Calculated properties

Compound & Space group & System & Method & DOS near E_F (about ±0.4 eV) [states/eV per atom] \\
\hline
HfZr6In & Cmmm, no. 65 & Cmmm ordering & r2SCAN+SOC & 1.139 \\